compound	symmetry	case	method	remark	isotropic ⁹¹Zr hyperfine coupling a [MHz]
baddeleyite (zirconia)	-	Cl-F pair (Cl_O–F_O), charge -1, spin 1/2, on the O site with 3 Zr at a mean 2.09 Å and the O site with 3 Zr at a mean 2.09 Å, about C1 symmetry, nucleus: Zr with 5 O at 2.11 to 2.27 Å, 1 F at 2.35 Å and 1 Cl at 2.41 Å, 4.52 Å from the atom with the most spin	r2SCAN on HSE06 geometries	hardly checked against measurements for such a metal; this charge is never the stable one; much of the isotropic part may be the PAW potential's error; the isotropic part is numerically unsure by about 3 MHz; the orbital term is left out, and may be large; the isotropic part lacks core polarization; in a test radical the isotropic part was over 25% off the all-electron value	-7.12
ordered Hf₀.₅Zr₀.₅O₂	Pc	La-Mg pair (La_Hf–Mg_Hf), polar orthorhombic phase, Hf and Zr in alternate (001) planes, charge 0, spin 1/2, about C1 symmetry, nucleus: Zr with 7 O at 2.04 to 2.30 Å, 2.1 Å from the atom with the most spin	PBEsol on HSE06 geometries	a lower, rearranged state exists; the isotropic part is numerically unsure by about 3 MHz; the isotropic part lacks core polarization	7.42